r2SCAN ΔSCF on r2SCAN+rVV10 geometries gives a surface Al atom (bonded to 3 N, and to C of the adsorbate; 1.8 Å below the adsorbate-free surface's top heavy atom) beside reacted GaMe3 (split into C2H6Ga (on Al and F) and CH3 (on Al)) on AlN(0001), with three F for every four top Al atoms (coverage 1.00 per nm²) (remark: its lab check passed, but had no case like this; the slab has an unscreened polarization field; other products may be lower) a final-state term of ΔE_B(Al 2p3/2) relative to the substrate peak of 0.09 eV.